First-principles data

1. orthorhombic rubidium scandium chloride RbSc$_{2}$Cl$_{7}$ [Cmmm], ε$_{biax}$ = -3% in the (001) plane: DFT-r2SCAN longest Rb–X distance (X = first-shell neighbor) 3.411 Å, strain component in the direction normal to (001) 0.998 %